crystal & space group & case & functional & result \\
\hline
IrPtSi$_2$ & P2$_1$/m & (001) face, 12.2-Å-thick slab & MACE-MPA-0 (machine-learned potential) & surface energy 1.66 J m-2 \\
CaHBr & P4/nmm & sheet, 3 layers & HSE06@PBE & theoretical E$_g$ (direct) 5.484 eV \\
ZrSnSe3S & - & sheet & PET-MAD-S 1.6 (machine-learned potential) & ΔE$_f$ -0.99 eV/atom \\
W$_2$Co$_2$BAs & Pmn2$_1$ & (100) face, 6.8-Å-thick slab & DFT-PBEsol & surface energy 2.82 J m-2 \\